Relaxed structures from a DFT study of In on Hf's site near the interface of amorphous HfO2 on amorphous InGaZnO4

They can include metastable forms and reference structures, such as a clean host or a free molecule. Learned potentials proposed many of the starting structures, and made any amorphous part.

A periodic cell (Ga40Hf79In41O320Zn40, charge -1), relaxed in HSE06:
520
Lattice="11 11 0 -11 11 0 0 0 26.3517" pbc="T T T"
O -4.949 8.421 0.112
O 6.053 8.419 0.116
O -3.11 12.075 0.059
O 7.893 12.075 0.061
In -9.285 9.329 0.239
In 1.717 9.325 0.243
O 4.366 5.731 0.432
O 4.36 16.738 0.429
O -5.816 11.099 0.477
O 5.188 11.098 0.48
Ga 0.863 4.336 0.718
O -7.573 8.291 0.663
O 3.429 8.286 0.664
Ga 0.864 15.337 0.717
In -1.437 2.133 0.905
O -0.609 5.612 0.883
In -1.441 13.138 0.9
O -0.607 16.616 0.882
Zn -5.773 13.037 1.006
Zn 5.226 13.035 1.008
O 0.189 7.979 1.127
O 0.19 18.981 1.123
O -3.336 9.794 1.516
O 7.668 9.794 1.515
Zn -4.033 7.484 1.584
Zn 6.966 7.479 1.588
O -3.817 5.417 1.682
O -3.815 16.415 1.684
In -6.16 9.57 1.807
In 4.842 9.567 1.808
In -1.3 9.536 1.869
O -10.259 10.3 1.858
O 0.74 10.298 1.859
In -9.115 12.041 1.913
In 1.883 12.04 1.911
In -1.298 20.536 1.868
O 0.76 2.841 1.99
O 1.841 5.37 1.98
O 0.764 13.844 1.99
O 1.842 16.372 1.979
Zn -3.731 11.605 2.058
Zn 7.268 11.603 2.06
Ga -2.001 5.512 2.216
In 3.632 6.609 2.193
O -7.357 13.153 2.207
O 3.642 13.152 2.207
Ga -1.999 16.512 2.216
In 3.63 17.612 2.193
O -2.229 7.446 2.314
O -2.228 18.447 2.314
O -4.396 13.422 2.378
O 6.603 13.421 2.383
Ga 0.645 6.768 2.461
Ga 0.644 17.768 2.458
O -1.764 3.673 2.631
O -1.761 14.673 2.629
O -1.749 11.892 2.67
O 9.251 11.89 2.671
O -5.653 7.753 2.775
O 5.347 7.751 2.779
O -7.795 10.444 2.82
O 3.207 10.444 2.814
Zn 2.95 3.784 2.902
Zn 2.95 14.784 2.899
Zn -4.805 15.219 2.925
Zn 6.194 15.22 2.919
O 1.98 7.828 3.11
O 1.977 18.829 3.109
O -5.145 10.844 3.39
O 5.855 10.842 3.392
O 4.498 4.898 3.469
O 4.5 15.899 3.465
O -0.539 5.93 3.632
Ga -9.365 9.619 3.568
Ga 1.641 9.619 3.568
O -0.539 16.929 3.63
Zn -6.761 11.93 3.707
Zn 4.237 11.928 3.708
In 0.099 3.851 3.79
Zn -2.841 13.452 3.838
Zn 8.152 13.455 3.842
In 0.102 14.85 3.79
O -0.719 9.292 3.926
O -0.715 20.294 3.926
O -9.781 11.606 4.099
O 1.221 11.602 4.1
O -3.349 5.986 4.536
In -1.897 7.594 4.52
O -3.351 16.99 4.538
In -1.899 18.597 4.516
O 1.987 4.016 4.584
In -0.806 11.365 4.597
In 10.19 11.369 4.597
O 1.991 15.018 4.583
In -5.218 7.183 4.74
In 5.78 7.184 4.746
Ga -4.16 10.375 4.841
Ga 6.837 10.376 4.846
O 3.674 17.844 4.944
O 3.673 6.844 4.95
O -3.727 8.643 4.978
O 7.273 8.645 4.981
O -4.217 14.275 5.031
O 6.778 14.275 5.038
O -0.795 2.644 5.193
O -2.822 11.657 5.24
O 8.174 11.662 5.241
O -0.787 13.635 5.189
O -8.943 9.431 5.423
O 2.068 9.436 5.42
O -7.255 12.696 5.398
O 3.742 12.687 5.402
In 3.625 15.849 5.546
In 3.619 4.849 5.551
Ga -3.749 4.816 5.899
Ga -3.748 15.816 5.898
Ga -8.003 8.024 6.128
Ga 2.996 8.027 6.132
In -8.982 11.616 6.087
In 2.019 11.602 6.093
Zn -5.56 13.151 6.062
Zn 5.433 13.15 6.067
O -5.37 5.62 6.302
O -5.027 11.081 6.319
O 5.97 11.08 6.325
O -5.372 16.614 6.306
O -1.097 7.491 6.466
O -0.041 10.73 6.498
O -1.089 18.49 6.457
O -0.04 21.738 6.493
O -6.255 8.474 6.718
O 4.746 8.471 6.722
Zn 0.369 8.782 6.778
Zn 0.377 19.785 6.759
Ga -0.369 3.048 6.944
Ga -0.362 14.034 6.941
Ga -3.262 11.959 7.09
Ga 7.735 11.965 7.091
O 0.059 4.76 7.442
O -2.68 4.889 7.402
O 1.806 7.427 7.373
O 0.071 15.749 7.417
O -2.67 15.882 7.394
O 1.81 18.416 7.37
Ga -6.129 10.145 7.464
Ga 4.87 10.141 7.475
O 0.998 1.918 7.59
O 3.28 4.518 7.564
Ga -1.251 6.089 7.599
O 1 12.905 7.601
O 3.292 15.505 7.56
Ga -1.238 17.077 7.576
Zn -5.456 6.966 7.73
Zn 5.539 6.962 7.735
O -7.872 10.703 7.692
O 3.125 10.693 7.709
O -4.521 13.234 7.7
O 6.474 13.237 7.703
O -1.807 2.162 7.768
O -1.803 13.153 7.764
Zn 1.733 5.615 8.108
O -2.549 10.578 8.075
O 8.455 10.581 8.066
Zn 1.741 16.6 8.089
In -0.613 11.369 8.438
In 10.39 11.373 8.431
O -3.824 7.283 8.692
O 7.175 7.282 8.689
O 0.58 9.522 8.844
O 0.589 20.518 8.825
In -3.208 3.452 8.928
In -3.2 14.446 8.927
O -5.257 10.413 9.025
O 5.753 10.409 9.03
Zn 2.019 2.27 9.156
Ga -8.637 9.996 9.249
Zn 2.029 13.241 9.166
Ga 4.199 4.534 9.254
O 4.501 6.428 9.266
O -0.773 6.666 9.342
In -3.461 9.192 9.275
In 7.552 9.19 9.263
Ga 2.365 9.973 9.268
Ga 4.195 15.528 9.259
O 4.495 17.434 9.253
O -0.747 17.646 9.318
Zn -5.503 12.386 9.45
Zn 5.498 12.382 9.457
O -7.069 13.685 9.533
O 3.93 13.675 9.546
O -7.386 8.904 10.009
O 3.637 8.891 10.01
O -4.889 15.473 9.977
O 6.095 15.484 9.992
O 2.384 5.402 10.108
Ga -0.118 8.328 10.092
O 2.396 16.381 10.101
Ga -0.105 19.307 10.053
O 2.14 11.449 10.285
O -8.868 11.471 10.261
O -3.826 12.945 10.29
O 7.171 12.957 10.289
O -0.915 11.898 10.397
O 10.089 11.894 10.387
In 6.321 6.588 10.549
Ga 3.148 18.127 10.539
O -2.038 3.963 10.63
In -4.687 6.601 10.552
Ga 3.146 7.129 10.57
O -1.751 9.018 10.603
O -1.977 14.941 10.593
O -1.725 19.999 10.581
Ga -1.405 5.686 10.796
Ga -1.372 16.668 10.774
O 1.356 2.765 10.936
O 1.359 13.74 10.947
O 1.388 7.911 11.069
O -4.554 8.765 11.07
O 6.489 8.771 11.076
Ga -6.108 9.833 11.11
Ga 4.913 9.823 11.117
O 1.382 18.881 11.06
O -5.997 11.661 11.285
O 5.025 11.653 11.29
In -2.672 11.661 11.381
In 8.332 11.693 11.381
Ga 1.697 4.421 11.642
O -2.846 6.446 11.619
Zn -10.359 11.606 11.554
Zn 0.635 11.577 11.559
In 3.376 12.825 11.58
In -7.634 12.855 11.56
Ga 1.71 15.393 11.63
O -2.823 17.416 11.589
Zn -4.217 14.345 11.692
Zn 6.804 14.383 11.698
O -0.029 5.187 11.898
O -6.472 6.721 11.859
O 4.551 6.716 11.869
O 0.003 16.194 11.894
O 3.484 3.918 12.138
O 3.494 14.905 12.146
In -1.123 3.255 12.492
O 0.23 9.906 12.536
In -1.122 14.226 12.465
In -2.425 19.438 12.515
In -2.388 8.46 12.567
O 0.292 20.944 12.564
O -6.766 9.41 12.797
O 4.248 9.408 12.79
Ga 4.458 5.214 12.903
O -3.039 13.168 12.889
O 7.934 13.178 12.901
Ga 4.46 16.22 12.886
Ga 1.042 19.316 12.95
Ga 1.058 8.298 12.993
O -3.013 10.498 13.002
O 8.117 10.506 13.011
O -4.803 15.514 13.126
O -0.237 1.55 13.18
O -0.196 12.555 13.187
O 6.186 15.542 13.154
O -8.375 12.012 13.3
O 2.65 12.003 13.335
O -0.617 18.471 13.335
O 1.976 6.639 13.393
O -0.626 7.465 13.36
O 2.008 17.704 13.443
Zn 5.519 8.245 13.528
Zn -5.449 8.301 13.516
O 1.137 3.885 13.571
O 1.181 14.915 13.588
Zn -3.238 5.813 13.725
Zn -3.237 16.784 13.694
O 7.239 7.619 13.804
O -3.758 7.651 13.844
Zn 10.25 10.717 13.935
O -1.619 4.612 14.003
Zn -0.624 10.708 13.999
O -1.592 15.598 13.977
Hf 0.247 5.717 14.143
Zn -7.748 10.327 14.139
Hf 0.231 16.723 14.117
Zn 3.254 10.267 14.169
Hf 1.424 2.105 14.463
Hf 1.45 13.122 14.469
Hf -3.566 11.95 14.614
Hf 7.428 11.991 14.642
O 4.308 5.453 14.722
O 1.795 8.902 14.723
O 4.253 16.522 14.71
O 1.84 19.857 14.74
O -5.339 13.237 15.069
O 5.663 13.276 15.083
In 3.033 7.093 15.289
O -6.279 8.207 15.337
O 4.756 8.25 15.336
Hf 2.987 18.15 15.261
O -2.005 10.889 15.356
O 8.968 10.904 15.394
Hf -5.29 15.218 15.398
Hf 5.666 15.252 15.407
O -10.334 11.317 15.512
O 0.681 11.331 15.526
O -3.621 16.193 15.645
O -3.662 5.213 15.685
O -4.892 10.821 15.728
O 6.105 10.861 15.745
O -2.557 13.354 15.712
O 8.44 13.371 15.729
O -8.125 13.594 15.831
O 1.654 16.675 15.82
O 0.097 2.801 15.925
O 1.618 5.572 15.854
O -0.808 6.033 15.916
O 2.888 13.626 15.851
O 0.11 13.795 15.935
O -0.787 17.011 15.9
O -7.645 10.733 16.047
O 3.358 10.745 16.072
Hf -1.812 4.293 16.2
Hf -1.805 15.271 16.187
Hf -6.476 12.259 16.519
Hf 4.533 12.263 16.53
Hf -0.99 1.169 16.576
Hf -0.992 12.162 16.569
Hf -9.691 9.739 16.711
Hf 1.329 9.712 16.711
Hf -5.155 9.04 16.787
Hf 5.838 9.047 16.785
O -3.485 8.043 16.95
O 7.519 8.045 16.936
O -0.203 8.269 17.134
O 2.403 18.865 17.134
O -0.194 19.261 17.131
O 2.377 7.873 17.213
O -5.567 15.3 17.341
O 5.385 15.296 17.343
Hf 1.767 3.39 17.444
Hf 0.612 6.42 17.425
Hf 0.6 17.412 17.433
Hf 1.768 14.353 17.482
O -0.127 4.341 17.658
O -0.109 15.345 17.651
O -0.534 10.61 17.817
O 10.481 10.606 17.812
O -5.905 7.417 17.926
O 5.11 7.43 17.946
O -2.695 4.622 17.97
O -5.153 12.475 18.039
O -2.678 15.63 17.954
Hf -1.951 8.758 18.145
O 5.853 12.483 18.054
Hf -1.961 19.754 18.133
Hf -4.249 6.114 18.16
O -7.521 13.308 18.243
Hf -4.263 17.119 18.161
O -1.667 1.97 18.306
O -8.742 10.274 18.345
O -1.662 12.985 18.294
O 3.473 13.288 18.267
O 2.246 10.278 18.363
O -5.901 9.93 18.52
O 5.086 9.942 18.531
O 2.105 16.153 18.55
O 1.046 2.006 18.636
O 2.103 5.151 18.568
O -3.049 10.402 18.562
O 7.955 10.396 18.563
O 1.035 12.993 18.669
Hf -7.457 8.512 19.013
Hf 3.526 8.511 19.009
Hf -5.783 14.222 19.145
O -2.874 7.19 19.214
Hf 5.218 14.222 19.157
O -2.872 18.192 19.208
Hf -1.172 3.766 19.303
O -0.41 6.144 19.324
Hf -1.174 14.778 19.294
O -0.409 17.142 19.318
Hf -1.33 11.415 19.639
Hf 9.667 11.402 19.643
O -5.163 5.299 19.707
O 1.662 7.785 19.735
Hf -4.691 11.259 19.742
Hf 6.301 11.252 19.744
Hf 2.556 11.847 19.682
Hf -8.45 11.865 19.662
O -5.162 16.298 19.71
O 1.669 18.779 19.689
O -1.019 8.987 19.977
O -1.013 19.982 19.966
O -4.167 13.508 20.17
O 6.834 13.518 20.184
Hf 1.369 5.775 20.368
O -6.451 12.28 20.362
O 4.555 12.28 20.38
Hf 1.375 16.773 20.365
O -2.359 4.769 20.544
O -2.363 15.776 20.538
O -8.01 9.931 20.611
O 2.981 9.934 20.63
O -10.474 11.181 20.602
O 0.514 11.187 20.622
O 0.409 4.039 20.734
O -6.741 7.606 20.662
O 4.251 7.602 20.671
O -1.299 13.202 20.746
O 0.417 15.041 20.724
O -1.291 2.184 20.751
O -6.823 14.832 20.794
O 4.169 14.835 20.796
Hf -1.743 6.677 20.913
O -2.896 11.174 20.921
O 8.099 11.168 20.921
Hf -1.744 17.684 20.909
Hf 0.797 9.136 21.049
Hf 0.804 20.134 21.027
O -5.013 9.926 21.441
O 5.984 9.922 21.45
O -8.729 13.004 21.378
O 2.271 13.006 21.39
Hf 4.664 5.728 21.589
Hf 4.667 16.727 21.59
Hf -3.482 3.563 21.746
Hf -3.483 14.558 21.734
O 0.161 18.034 21.742
O 0.149 7.032 21.762
Hf 0.381 2.239 21.866
O -3.079 7.829 21.873
Hf 0.378 13.237 21.863
O -3.081 18.83 21.869
O 2.538 5.925 21.986
O 2.542 16.935 21.978
Hf -6.817 9.232 22.245
Hf 4.18 9.224 22.249
O -4.498 5.225 22.289
Hf -6.879 13.336 22.313
Hf 4.121 13.335 22.32
O -4.495 16.22 22.288
Hf -3.099 9.781 22.387
Hf 7.895 9.78 22.389
O 2.076 8.688 22.617
O -0.933 9.562 22.582
O 2.077 19.693 22.599
O -0.931 20.563 22.571
O -6.963 11.232 22.842
O 4.036 11.23 22.849
O -2.063 5.629 22.866
O -4.842 13.433 22.884
O 6.157 13.439 22.896
O -2.054 16.639 22.858
O -5.916 7.397 23.091
O 5.086 7.39 23.095
O -2.285 2.89 23.238
O 4.143 4.286 23.212
O -2.291 13.899 23.235
O 4.141 15.29 23.212
Hf 1.531 6.958 23.44
Hf 1.531 17.967 23.436
O 0.602 0.819 23.453
O 0.396 3.389 23.528
O 0.598 11.822 23.456
O 0.393 14.39 23.524
Hf -3.757 6.736 23.564
Hf -3.756 17.731 23.561
O -2.494 11.124 24.016
O 8.506 11.12 24.016
O -3.756 8.779 24.112
O 7.246 8.772 24.115
Hf -1.314 4.419 24.334
O -7.752 13.115 24.296
O 3.25 13.117 24.301
Hf -1.315 15.422 24.331
Hf -0.606 10.421 24.375
Hf 10.396 10.418 24.367
O -7.037 9.277 24.501
O 3.97 9.273 24.506
O 0.092 6.023 24.592
O -4.884 11.325 24.584
O 6.119 11.323 24.587
Hf -3.681 12.997 24.564
Hf 7.323 12.995 24.567
O 0.094 17.027 24.584
O 2.955 6.346 24.698
O 2.952 17.352 24.692
O -5.115 5.86 24.892
O 0.613 8.639 24.899
Hf -6.879 11.246 24.867
Hf 4.122 11.243 24.87
O -5.11 16.857 24.893
O 0.617 19.639 24.892
Hf 1.194 2.066 24.998
Hf 1.194 13.07 24.996
Hf 3.983 4.365 25.172
Hf 3.985 15.367 25.172
O -2.51 6.379 25.256
Hf -6.426 7.434 25.312
Hf 4.578 7.43 25.314
O -2.505 17.369 25.251
O -2.786 3.627 25.564
O -2.784 14.624 25.566
O -5.457 14.092 25.75
Hf -3.723 10.034 25.784
Hf 7.28 10.031 25.784
O 5.542 14.097 25.756
O -0.202 0.802 25.921
O -0.278 3.336 25.937
Hf -0.843 7.28 25.855
O -1.698 9.254 25.889
O -0.202 11.809 25.925
O -0.277 14.342 25.934
Hf -0.842 18.28 25.851
O -1.696 20.25 25.884
O 2.241 3.697 25.999
O 2.242 14.701 25.997
O -8.622 11.381 26.122
O 2.377 11.378 26.122
Zn -4.176 4.81 26.239
Zn -4.176 15.805 26.242
